intermetallic CoRh6Ni [I4/mmm] was studied in GGA-PBEsol (remark: doubtful), where its total magnetic moment per atom equals 0.19 μB/atom.
Sb2Se2Te [R3m] (+1.2% shear, axes [11-20] and [0001]) was studied in HSE06+D3, where its calculated band gap equals 0.65 eV.
Within BEEF-vdW, H2Hg2O3 [P-3m1] (fixed H2Cd2O3 cell) is found to have a DOS near E_F (about ±0.2 eV) of 0.284 states/eV per atom, a C11 of 83.21 GPa, a C12 of 57.59 GPa, a C13 of 29.10 GPa, a C33 of 59.72 GPa and a C44 of -1.14 GPa.
Hf2TaSnS8 (hafnium tantalum tin sulfide) [P3m1] was studied in rVV10, where its ΔH_f equals -1.23 eV atom⁻¹.